ωB97M-V//ωB97X-D3(BJ) (ωB97X-V for some structures) run on encounter complex of Ru(C6H6) and HCl en route to the oxidative-addition product RuH(C6H6)Cl in the gas phase, multiplicity = 3 (remark: not checked against measurements) finished: enthalpy minus the summed enthalpies of the isolated reactants, all at 298 K = -43.1 kJ/mol